{"compound": "LuNi₂Ge₂", "space_group": "I4/mmm, #139", "method": "r2SCAN meta-GGA", "Ni quadrupolar coupling magnitude [MHz]": 3.11, "highest Ni NQR frequency [MHz]": 1.55, "EFG tensor eigenvalue V_zz for Ge [×10²¹ V/m²]": 6.56, "EFG asymmetry (Ge)": 0.00, "Ge quadrupolar coupling magnitude [MHz]": 31.1, "highest Ge NQR frequency [MHz]": 5.18}